Task: estimate the RPBE ΔSCF on r2SCAN+rVV10 geometries result for a surface Ru atom (bonded to 6 Al and 4 Ru, and to Cl of the adsorbate; 0.1 Å above the adsorbate-free surface's top heavy atom; one of 2 alike) beside reacted BCl3 (split into BCl2 (on Ru) and Cl (on Al and Ru)) on clean (110)-oriented RuAl surface (adsorbate coverage of 1.00 per nm²) (remark: its lab check passed, but had no case like this; other products may be lower).
Answer: E$_{B}$(Ru 3d5/2) − E$_{B}$(substrate Ru 3d5/2) -0.02 eV

Q: What does PBE0-D3(BJ) give for the gas-phase reaction SnH3(NHtBu) → SnH3 + NHtBu?
A: The Sn-N bond length to the leaving ligand in the reactant is 2.032 Å, the Wiberg-Mayer bond order to the leaving group (total) is 0.86, the compliance-based force constant of the bond that breaks is 262 N/m, the q$_{Bader}$(LG), reactant (LG = leaving group) is -0.53 e and the D$_{e}$ to unrelaxed fragments is 287 kJ mol⁻¹.

Task: estimate the ωB97M-V//ωB97X-D3(BJ) result for gaseous MnS2 (name: manganese disulfide) (remark: not checked against measurements; unsure, as CCSD(T) disagrees; spin-contaminated).
Answer: IE_ad (rearranged cation structure) 7.97 eV

Task: estimate the PBE0-D3(BJ) result for the gas-phase reaction SnCl4(SMe2) → SnCl4 + Me2S.
Answer: Sn-S bond length to the leaving ligand in the reactant 2.739 Å, Wiberg-Mayer bond order to the leaving group (total) 0.39, compliance-based force constant of the bond that breaks 45 N/m, q$_{Bader}$(LG), reactant (LG = leaving group) 0.18 e and D$_{e}$ to unrelaxed fragments 106 kJ mol⁻¹

Q: What does r2SCAN on HSE06 geometries give for Sn on In's site next to Zn on Ga's site in InGaZnO4 (space group P2/m) (Ga and Zn ordered in rows, charge +1, spin 1/2, on the In site with 6 O at a mean 2.19 Å, about Cs symmetry, nucleus: Zn with 5 O at 1.96 to 2.19 Å, 2.07 Å from the atom with the most spin, mean of 2 alike) (remark: the isotropic part lacks core polarization)?
A: The isotropic hyperfine coupling constant of ⁶⁷Zn is -14.0 MHz and the Zn-67 anisotropic HFCC A$_{dip}$ (A∥ = A$_{iso}$ + 2A_dip) is -1.37 MHz.

Task: estimate the PBE0-D3(BJ)//ωB97X-D3(BJ) result for SF$_{5}$CF$_{2}$⁺ formation from gas-phase CF$_{3}$SF$_{5}$ (e⁻ + CF$_{3}$SF$_{5}$ → SF$_{5}$CF$_{2}$⁺ + F + 2e⁻) (parent molecule: trifluoromethylsulfur pentafluoride) (remark: not checked against measurements).
Answer: E$_{th}$ (thermochemical, 0 K) 14.22 eV

Q: What does transition-state theory on rev-vdW-DF2//r2SCAN+rVV10 give for MoF6 adsorbed on a full inhibitor layer of 3-hexyne (bound by hexyne → C6H9* + ½ H2; 3.4 per nm²) on bare W(110) (1.48 nm² cell) (remark: not checked against measurements; each molecule is taken to wait as the bound ion; the adsorbed precursor is ionized, so this holds only at about one per cell; with estimated vibrations)?
A: The k$_{B}$ T² d ln k$_{des}$/dT for molecular desorption at 400 °C is 0.96 eV, the log10 of the rate constant for non-dissociative desorption in s⁻¹ at 250 °C is 6.1, the log10 of the rate constant for non-dissociative desorption in s⁻¹ at 400 °C is 8.2 and the log10 of the rate constant for non-dissociative desorption in s⁻¹ at 550 °C is 9.5.

Q: What does HSE06 hybrid DFT give for Ga on As's site in zinc-blende GaAs (space group F-43m) (charge -1, spin 1/2, about C3v symmetry, nucleus: As with 4 Ga at 2.45 Å, 7.96 Å from the atom with the most spin, mean of 3 alike) (remark: the isotropic part lacks core polarization; in a test radical the isotropic part was over 25% off the all-electron value)?
A: The ⁷⁵As isotropic hfcc is 4.97 MHz and the ⁷⁵As anisotropic hyperfine constant b (A∥ = a + 2b) is 3.00 MHz.

Task: estimate the r2SCAN with HSE06 band edges + a polaron self-interaction correction result for a Ba$_{Mg}$ center in magnesium aluminate spinel (dopant-favourable growth limit, (Δμ_Ba, Δμ_Mg) = (-5.34, -4.85) eV with respect to the elements) (remark: not converged with the cell's size; not checked against measurements).
Answer: energy of formation for net charge +1 with the electron chemical potential at the VBM 3.04 eV

Task: estimate the r2SCAN+rVV10 result for one N2 molecule on free-standing monolayer h-BN with a ten-atom hole (two fused rings) whose 8 rim atoms each carry one H (the relaxed defect's two sides differ, and one is called the upper, at the transition state for passing through).
Answer: mean outward in-plane relaxation of the nearest atoms around the opening, away from the guest 0.10 Å, maximum displacement d$_{max}$ of any atom in the sheet 1.15 Å, substrate deformation energy 0.15 eV and total spin moment M$_{s}$ 0.00 μ_B

Q: What does RPBE//rev-vdW-DF2 give for cleavage of fluorine from surface-bound MoF$_{5}$, with MoF$_{4}$ and F both staying adsorbed, on Mo$_{3}$Si(110) terminated by silicon (remark: this method puts whole depositions too far uphill; a bond is so stretched that an adsorbate may be little more than its pieces)?
A: The reaction energy with each species adsorbed separately is -0.98 eV.

Q: What does r2SCAN meta-GGA give for hexagonal molybdenum phosphide (MoP) (space group No. 187) (structure type WC, tensile axis ∥ [2-1-10], other σ$_{ij}$ = 0)?
A: The transverse strain ε_[0001] under an applied tensile strain of 1% is -0.2 %, the transverse strain ε_[0001] under an applied tensile strain of 2.5% is -0.6 %, the transverse strain ε_[0001] under an applied tensile strain of 5% is -1.1 %, the transverse strain ε_[0001] under an applied tensile strain of 7.5% is -1.7 %, the transverse strain ε_[0001] under an applied tensile strain of 10% is -2.2 % and the transverse strain ε_[0001] under an applied tensile strain of 12.5% is -2.8 %.